Computed values

Q: What does DFT (r2SCAN) give for orthorhombic Ag2HgSiSe2Te2 [Aem2, no. 39]?
A: The E_form is -0.22 eV atom⁻¹.